Calculated properties

Task: estimate the r2SCAN result for the neutral Si vacancy in Ti3P-type Nb3Si (Si-rich).
Answer: formation energy 4.23 eV